At the transition-state theory on r2SCAN+rVV10 (no better than guessing on published processes) level, the initial uptake of trimethylaluminium after the inhibitor aniline (100 Pa; a layer with a one-molecule gap in each cell wherever it stays) on clean (0001) surface of ruthenium in comparison with amorphous Al2O3 bearing 7.2 OH per square nanometer (precursor at 10 Pa) (remark: this method missed its lab check on sticking probabilities; first steps on ideal surfaces, not a film's selectivity; one patch of a glass that a learned potential made; the slab has a lower form; this approach missed its lab check on selectivity; uptake on Ru(0001) may be too high) shows a log10 of the uptake rate ratio of Ru(0001) to Al2O3 at 150 °C of 0.0.